r2SCAN+D3 gives a-Si20Sb24S56 (at.%) (remark: a learned potential made the glass) a formation energy of -0.432 eV per atom.
r2SCAN+D3 gives amorphous As27Ge18Si10S45 (remark: a learned potential made the glass) a formation energy of -0.227 eV per atom.